Calculated properties

At the N12 level, MgAlY₆C₂ (magnesium aluminum yttrium carbide) (space group P4/mmm) (2 + 2 superlattice) shows a DOS near EF (about ±0.4 eV) of 0.733 states/eV per atom.
According to DFT-PBEsol, MoSi2-type Ti₂Zn (space group I4/mmm) has a DOS near EF (about ±0.4 eV) of 0.930 states/eV per atom.
According to rev-vdW-DF2, HfW₂N (hafnium tungsten nitride) (space group P4/nmm) has a DOS near EF (about ±0.4 eV) of 0.488 states/eV per atom.
At the DFT-PBEsol level, LaAg₂Al₂ intermetallic (space group I4/mmm) shows a DOS near EF (about ±0.4 eV) of 0.641 states/eV per atom.
According to DFT (r2SCAN), Zr₂Mn₂GaGeC₂ (space group P6̄m2) (1 + 1 superlattice) has a DOS near EF (about ±0.4 eV) of 0.447 states/eV per atom, a spin polarisation near the Fermi level of -15.12 % and a highest spin moment of any atom of 3.237 μB.
At the DFT (r2SCAN) level, Mg₂LiY intermetallic (space group P4/mmm) (1 + 1 superlattice) shows a DOS near EF (about ±0.4 eV) of 0.754 states/eV per atom.
At the DFT (r2SCAN) level, NbIr3 (space group P63/mmc) shows a DOS near EF (about ±0.4 eV) of 0.381 states/eV per atom.
At the MVS level, NiSiGe (space group P4/mmm) (2 + 2 superlattice) shows a DOS near EF (about ±0.4 eV) of 0.275 states/eV per atom.
At the hybrid DFT (HSE06) level, V4Mo2MnFe (space group Pmm2) shows a DOS near EF (about ±0.4 eV) of 0.370 states/eV per atom.
At the DFT-PBEsol level, Rh₃Pt intermetallic (space group I4/mmm) shows a DOS near EF (about ±0.4 eV) of 1.481 states/eV per atom.
At the mTASK level, Pb₃NBi (space group P6₃/mmc) shows a DOS near EF (about ±0.4 eV) of 0.228 states/eV per atom.
According to BLYP, Nb₂Ta₂Co₆AgIr (space group R3m) (1 + 1 superlattice) has a DOS near EF (about ±0.4 eV) of 1.346 states/eV per atom.
According to rSCAN, VWB₄ (vanadium tungsten boride) (space group Pmmm) (1 + 1 superlattice) has a DOS near EF (about ±0.4 eV) of 0.439 states/eV per atom.
At the hybrid DFT (HSE06) level, AlB2-type lutetium diboride (space group P6/mmm) shows a DOS near EF (about ±0.4 eV) of 0.218 states/eV per atom, a shear modulus (VRH average) of 186.7 GPa, a VRH Young's modulus of 417.8 GPa, an elastic stiffness constant C11 of 451.7 GPa, an elastic stiffness constant C12 of 51.36 GPa and an elastic stiffness constant C13 of 66.46 GPa.
According to r2SCAN+rVV10, Au₃CuIn intermetallic (space group P3m1) has a DOS near EF (about ±0.4 eV) of 0.329 states/eV per atom.
At the hybrid DFT (HSE06) level, Cr₄Ga intermetallic (space group I4/m) shows a DOS near EF (about ±0.4 eV) of 0.416 states/eV per atom.
According to r2SCAN+SOC, zeta-Ta₄C₃ has a DOS near EF (about ±0.4 eV) of 0.243 states/eV per atom.
At the DFT-PBEsol level, VCoIrSi3 (space group R3m) (2 + 2 superlattice) shows a DOS near EF (about ±0.4 eV) of 0.439 states/eV per atom.
According to DFT-PBEsol, Y₄PdAuPb₂ intermetallic (space group Pm) (1 + 1 superlattice) has a DOS near EF (about ±0.4 eV) of 0.664 states/eV per atom.
At the DFT (r2SCAN) level, PdNi₂ intermetallic (space group P3̄m1) shows a DOS near EF (about ±0.4 eV) of 1.219 states/eV per atom, a spin polarisation near the Fermi level of -75.45 % and a highest spin moment of any atom of 0.861 μB.
According to DFT (r2SCAN), TaNiPt intermetallic (space group Amm2) (1 + 1 superlattice) has a DOS near EF (about ±0.4 eV) of 0.404 states/eV per atom.
According to DFT-PBEsol, PdPtIn₃Ga intermetallic (space group Cmme) (1 + 1 superlattice) (remark: doubtful) has a DOS near EF (about ±0.4 eV) of 0.348 states/eV per atom.
According to optPBE-vdW, Ti2Co2SiGe (space group P21/m) (2 + 2 superlattice) has a DOS near EF (about ±0.4 eV) of 0.770 states/eV per atom.
At the DFT-PBEsol level, Y₆AsPTe₄ (space group P2₁/m) (2 + 2 superlattice) shows a DOS near EF (about ±0.4 eV) of 0.477 states/eV per atom.